Simulation summary

amorphous InGaZnO4 of low density (5.53 g/cm³), O atom (bonded to 3 In and 1 Zn at 2.02 to 2.30 Å), defect-free, quenched sample 7 by r2SCAN with semicore states (remark: such values missed their lab check; a learned potential made the glass) → ¹⁷O quadrupole coupling constant (C_Q) 2.00 MHz